First-principles data

DD-PBE0 run on H interstitial in low-density amorphous InGaZnO₄ (5.53 g/cm³), Fermi level at the conduction band edge, relative to ½H₂ (remark: a learned potential made the glass; not checked against measurements) finished: standard deviation over samples of the formation energy at the most stable site (charge +1) = 0.14 eV, standard deviation over samples of the formation energy at the most stable site (charge -1, counting only the hydride at -1) = 0.26 eV